Simulation summary

When BiFeSbO6 in #147 is calculated with r2SCAN+U, the one-dimensional r.m.s. amplitude of vibration of bismuth atoms at 0 K is 0.029 angstrom, the one-dimensional r.m.s. amplitude of vibration of iron atoms at 0 K is 0.039 angstrom, the one-dimensional r.m.s. amplitude of vibration of antimony atoms at 0 K is 0.029 angstrom and the one-dimensional r.m.s. amplitude of vibration of oxygen atoms at 0 K is 0.055 angstrom.
When Ge(SeO3)2 in #205 is calculated with DFT (r2SCAN), the high-frequency relative permittivity is 3.51, the ε0 − ε∞ is 4.22, the refr. index is 1.87, the birefringence is 0.000, the normal-incidence reflectance below the band gap is 0.092 and the electronic part of the polarisability (αel) is 12.9 Å³ per formula unit.